Calculated properties

| Compound | Symmetry | System | Functional | Remark | Result |
|---|---|---|---|---|---|
| α-Al2O3 | R-3c | Zn on Al's site next to interstitial H, net spin 1 μB at charge +1 and 0 μB at charge 0 | HISS | this method missed its lab check | (+1/0) charge transition level above the VBM 1.05 eV; (+1/0) charge transition level below the CBM 8.39 eV |
| monoclinic HfO$_2$ | P2$_1$/c | (Si$_{\mathrm{Hf}}$–C$_{\mathrm{O}}$) defect complex, O site, CN = 4 (Hf), d$_{avg}$ = 2.20 Å, M = 1 μB (q = -1), 0 μB (q = -2) | HISS | one charge is never the lowest (negative U); this method missed its lab check | (-1/-2) charge transition level above the VBM 4.09 eV; (-1/-2) charge transition level below the CBM 2.48 eV |